DFT results

reaction Ir(MeCp)(cod)* → Ir(cyclo[C(CH2)CHCHCHCH])(cod)* + H* on Ir(211) precovered with 5.5 H per nm², 1.82 nm² cell, cod: 1,5-cyclooctadiene
functional: rev-vdW-DF2
remark: the barrier may be far too high, as the path may not begin at the reactant's lowest pose
dTS(C-H), breaking bond: 1.53 Å
magnitude of the imaginary frequency at the transition state in the rigid-slab approximation: 817 cm^-1
net charge on the adsorbate at the saddle point (Bader partitioning): -0.19 e
ZPE correction to the forward barrier: -0.19 eV